According to DFT (LDA), CoRuCu10 (Cm) (remark: doubtful: it includes the strain energy of another functional's geometry) has an energy of mixing ΔE_mix (reference states: CoCu5 and RuCu5, both in space group Amm2) of 15.88 meV atom⁻¹.